Simulation summary

Y3C (space group R-3m, no. 166), 1 GPa; r2SCAN; unit cell dimension a: 3.581 Å; cell length c: 27.36 Å; density ρ: 4.569 g/cm3; mean nearest-neighbour (NN) spacing: 2.748 Å; shortest Y–neighbor distance in the first coordination shell: 2.470 Å; first-shell Y bond distance (max.): 3.818 Å
Mg3Zn3Se4Te2 (space group P3m1); PBEsol; formation enthalpy: -0.83 eV/atom